Formula  Space group  Case  Method  Density of states within about 0.4 eV of the Fermi level [states/eV per atom]
TiW2  I4/mmm  neutral O interstitial, 27-atom cell  PBEsol+U  0.770
trigonal Ru₂Ba₃NaO₉  P3̄m1, No. 164  Ca(Ba) (site 1 of 2), 1 of 6 replaced  r2SCAN+SOC  0.626